Simulation summary

We ran B3LYP-D4/C-PCM on the third transition state in the aqueous cleavage of the Ti-O bond of TiF3-OSi(OH)3 (a cluster model of a silicate of Ti) by HF (3 further explicit waters, etchant at 1 mol/L, a path on which the metal first binds the new group; at this point: Ti-O breaks) and found that its internuclear distance of the scissile Ti–O bond to the leaving group is 3.346 Å and its abs(ν<sub>imag</sub>) is 54 cm^-1. When gaseous Ti(OtBu)4⁻ (doublet, anion of: tetrakis(tert-butoxo)titanium) is calculated with ωB97X-D3(BJ), the central atom–ligand distance d(Ti–O) is 1.918 Å, the minimum O-Ti-O angle is 108 deg and the θ<sub>max</sub>(O–Ti–O) is 110 deg.